At the M06-SX level, NaKInGaF₆ (F4̄3m) (under +4.5% shear between [001] and [110]) shows a theoretical bandgap energy of 5.33 eV.
According to HSE12s, RbCuO (Cmcm) has a theoretical bandgap energy of 2.59 eV.
At the HSE level, AlMo7 (P4/mmm) shows a theoretical bandgap energy of 0.00 eV.
According to HSE, Ruddlesden-Popper Ba₂SnO₄ (I4/mmm) (+3% uniaxial strain parallel to [100]) has a theoretical bandgap energy of 4.22 eV.
At the HSE03 level, TiMo2Sn (Ama2) shows a theoretical bandgap energy of 0.00 eV.
At the GGA-PBEsol level, theta-Al₂O₃ (+0.8% uniaxial strain parallel to [100]) shows a theoretical bandgap energy of 4.51 eV. When unstrained Al2O3 (θ, C2/m) is measured, the band gap is 7.4 eV.
At the HSE level, Pb₆S₅Se (P3̄m1) shows a theoretical bandgap energy of 0.83 eV.
At the HSE level, Sr₆AlFeO₂ (Fm3̄m) (-1.5% axial strain along [111] at fixed cross-section) shows a theoretical bandgap energy of 0.00 eV.